First-principles data

According to r2SCAN + SOC, Hf2Co2Sn [Cmmm] has a MAE/V of 0.51 MJ/m³ and an E_MCA of 0.14 meV per magnetic atom.
At the r2SCAN + SOC level, FeOF3 [P-1, triclinic] shows a Fe orbital moment for magnetization along [−0.10 0 1] of 0.013 μ_B and a Fe orbital moment for magnetization along [−0.19 1 0.21] of 0.012 μ_B.
At the r²SCAN level, PtFe4Ti5 [P4/mmm, tetragonal] shows a Vzz at the Pt nucleus of -14.0 ×10²¹ V/m² and a Pt quadrupolar asymmetry parameter ηQ of 0.00.
At the r²SCAN level, La2Ga [Immm] shows a formation energy of -0.43 eV/atom.
According to r²SCAN, ZnNi4Sr5 [C2/m, monoclinic] has a cohesive energy of 2.91 eV/atom, a density of states at the Fermi level of 0.65 per eV per atom, a γ_bare of 15.2 mJ/(mol K²) and a theoretical density of 4.29 g cm⁻³.
At the r2SCAN with HSE06 band edges level, a native Si interstitial (Si_i) in γ-magnesium orthosilicate (Δμ at the growth limit of lowest defect ΔHf) (remark: further charges may be stable) shows a defect formation enthalpy with the Fermi energy at midgap of 5.09 eV.
At the r2SCAN+rVV10 with HSE06 band edges level, Bi2Te3 monolayer contacted by Re(10-10) (remark: the sheet didn't stay whole; this method failed a lab check: a barrier's change between two contacts, against spectra) shows a φBn of -0.676 eV and a φBp of 1.114 eV.
At the HSE06 + SOC level, hole transport in SnCa6O8 [Fm-3m, cubic] shows a thermopower at room temperature for a doping level of 1e+18 cm⁻³ of 781 μV K⁻¹, a thermopower at room temperature for a doping level of 1e+19 cm⁻³ of 583 μV K⁻¹, a thermopower at room temperature for a doping level of 1e+20 cm⁻³ of 386 μV K⁻¹ and a thermopower at room temperature for a doping level of 1e+21 cm⁻³ of 198 μV K⁻¹.